Simulation summary

a 4-atom Ir cluster on Cu(100), lowest form found, unreacted with the surface | r2SCAN+rVV10 (remark: this method missed its lab check; a larger cell may hold a lower, longer shape) | Eb = [n E_adatom/slab − E_cluster/slab − (n − 1) E_slab]/n 1.04 eV | formation energy per metal atom (reference: bulk metal) 1.51 eV | E_bind per atom, free-atom reference (positive = stable) 6.07 eV | E_2 + E_2 − EN (adsorbed clusters, N the total number of atoms) 1.96 eV
Ag cluster with 5 atoms on Ti(0001), lowest-energy isomer identified, without surface reaction | PBEsol (remark: the same calculation in r2SCAN+rVV10 missed its lab check; the program warned about an electronic state; the slab's magnetism may be an artefact) | Eb = [n E_adatom/slab − E_cluster/slab − (n − 1) E_slab]/n 0.10 eV | formation energy per metal atom (reference: bulk metal) -0.29 eV | E_bind per atom, free-atom reference (positive = stable) 3.38 eV | E_3 + E_2 − EN (adsorbed clusters, N the total number of atoms) 0.16 eV
3-atom W cluster on TiN(111), with a full layer of O in the places of the next N, and H on one O in three, lowest-energy isomer identified, without surface reaction | PBEsol (remark: the same calculation in r2SCAN+rVV10 missed its lab check; rests on an intact structure that is metastable against reacting with the surface; an idealized termination; the flat form isn't level) | Eb = [n E_adatom/slab − E_cluster/slab − (n − 1) E_slab]/n 1.15 eV | adatom detachment energy (one atom, final state an isolated adatom) 2.82 eV | formation energy per metal atom (reference: bulk metal) 4.34 eV | E_bind per atom, free-atom reference (positive = stable) 4.81 eV
Pt cluster with 2 atoms on Ru(0001), lowest-energy isomer identified, without surface reaction | RPBE (remark: the same calculation in r2SCAN+rVV10 missed its lab check) | Eb = [n E_adatom/slab − E_cluster/slab − (n − 1) E_slab]/n 0.07 eV | adatom detachment energy (one atom, final state an isolated adatom) 0.14 eV | formation energy per metal atom (reference: bulk metal) 0.12 eV | E_bind per atom, free-atom reference (positive = stable) 4.71 eV
4-atom titanium nucleus on the clean α-Al₂O₃(0001) surface, lowest-energy isomer identified, without surface reaction | PBEsol (remark: the same calculation in r2SCAN+rVV10 missed its lab check; the flat form isn't level) | Eb = [n E_adatom/slab − E_cluster/slab − (n − 1) E_slab]/n 0.99 eV | adatom detachment energy (one atom, final state an isolated adatom) 1.43 eV | formation energy per metal atom (reference: bulk metal) 1.22 eV | E_bind per atom, free-atom reference (positive = stable) 4.61 eV | E_2 + E_2 − EN (adsorbed clusters, N the total number of atoms) 1.34 eV
cluster of 4 Sb atoms on adsorbate-free tetragonal W₂N(001) isostructural with β-Mo₂N, lowest-energy isomer identified, without surface reaction | RPBE (remark: the same calculation in r2SCAN+rVV10 missed its lab check; the surface is metastable, as it has a lower form) | Eb = [n E_adatom/slab − E_cluster/slab − (n − 1) E_slab]/n -0.63 eV | adatom detachment energy (one atom, final state an isolated adatom) -0.25 eV | E_bind per atom, free-atom reference (positive = stable) 3.56 eV | E_2 + E_2 − EN (adsorbed clusters, N the total number of atoms) 1.67 eV
Mo_5 on one layer of hexagonal BN (h-BN), lowest-energy isomer identified, without surface reaction | PBEsol (remark: the same calculation in r2SCAN+rVV10 missed its lab check) | Eb = [n E_adatom/slab − E_cluster/slab − (n − 1) E_slab]/n 3.65 eV | adatom detachment energy (one atom, final state an isolated adatom) 4.85 eV | formation energy per metal atom (reference: bulk metal) 3.32 eV | E_bind per atom, free-atom reference (positive = stable) 3.80 eV | E_3 + E_2 − EN (adsorbed clusters, N the total number of atoms) 4.94 eV
adsorbed iron cluster of 2 atoms on single-layer WSe₂, lowest-energy isomer identified, without surface reaction | r2SCAN+rVV10 (remark: this method missed its lab check; rests on an intact structure that is metastable against reacting with the surface) | Eb = [n E_adatom/slab − E_cluster/slab − (n − 1) E_slab]/n 0.40 eV | adatom detachment energy (one atom, final state an isolated adatom) 0.79 eV | formation energy per metal atom (reference: bulk metal) 3.21 eV | E_bind per atom, free-atom reference (positive = stable) 1.67 eV